AuBaLaTe3 (Cmcm, No. 63), neutral La on the Au site (LaAu), 36-atom cell / LC-ωPBE (remark: doubtful) / calculated widest gap near the Fermi level: 3.875 eV / calculated gap between filled and empty levels: 3.875 eV
Mn2S6Ta (C2/m, No. 12), neutral S vacancy defect (VS) (next to 3 Mn), 27-atom cell, from the pure elements / rVV10 / formation energy: 1.61 eV
Ag7Au4 (P-6m2, No. 187), neutral Au vacancy defect (VAu) (11-fold site), 33-atom cell, Au-rich / PBEsol (remark: doubtful) / formation energy: 0.73 eV
orthorhombic CaO3Zr, Ta-on-Ca substitution (TaCa), 25% Ta / HSE06 / calculated widest gap near the Fermi level: 3.008 eV / calculated gap between filled and empty levels: 0.856 eV / net spin moment of the cell: 1 μB / largest spin moment on one atom: 0.368 μB
Pd5Al2 (C2/c) / vdW-DF3-opt2 / density of states within about 0.4 eV of the Fermi level: 0.359 states/eV per atom
CaYCu2Ga4 (Amm2), (110) surface, 5.3 Å film / r2SCAN / mean distance to the nearest neighbour: 2.584 Å / distance between the film's outermost nuclei: 4.767 Å / shortest distance between two atoms: 2.446 Å
CrRh3 (Pm-3m, No. 221), Mo-on-Cr substitution (MoCr), 1 in 8 / HSE06 / density of states within about 0.4 eV of the Fermi level: 0.738 states/eV per atom / spin polarisation near the Fermi level: 22.77 % / net spin moment of the cell: 14.72 μB / largest spin moment on one atom: 3.332 μB
Cu2HgS3SeSi (Cm, No. 8) / PET-OMat-S (machine-learned potential) / volume: 20.5 Å³/atom
GeLaMn (P4/nmm, No. 129), In-on-Ge substitution (InGe), 1 in 8 / PBEsol / density of states within about 0.4 eV of the Fermi level: 0.979 states/eV per atom / spin polarisation near the Fermi level: -38.20 % / net spin moment of the cell: 14.63 μB / largest spin moment on one atom: 2.132 μB
BeO6V2 (C2, No. 5) / PBEsol / bulk modulus: 52 GPa
Ag8Sn (I4/mmm, No. 139) / PET-OMAD-S (machine-learned potential) / elastic constant C44: 41.02 GPa / Poisson's ratio (Hill average): 0.361 / longitudinal speed of sound in a polycrystal: 3.756 km/s / transverse speed of sound in a polycrystal: 1.751 km/s / elastic Debye temperature: 227.1 K
Fe (Fm-3m, No. 225), Li at a substitutional site (LiFe), 1 in 27 / HSE12s (remark: doubtful: the cells may be in different spin or electronic states, so their differences needn't come from the stated change) / net spin moment of the cell: 84 μB
CoV7 (I4/mmm, No. 139), (1 0 0) face, 4.1 Å film / r2SCAN / work function: 4.66 eV
Co2InY (Pmma, No. 51), Ag-on-In substitution (AgIn), 1 in 8 / r2SCAN+rVV10 (remark: doubtful) / net spin moment of the cell: 26.77 μB
inverse Heusler CoFe2Ge, (1 1 0) face, 6.0 Å film / PBEsol+DMFT / largest lasting moment of a d shell in the paramagnet: 2.545 μB / largest instantaneous moment of a d shell: 2.755 μB
AgPd2Sc2 (P4/mbm, No. 127), (1 0 0) face, 3.7 Å film / SOGGA / work function: 3.85 eV